DFT results

1. CdHg2Zn2S5 in R3m: PET-OMAD-S (machine-learned potential) (remark: without LO-TO splitting) highest-frequency Γ mode without LO–TO splitting 332 cm^-1
2. TlTeS in P1: MS1 (remark: doubtful) electron effective mass m* 0.31 mₑ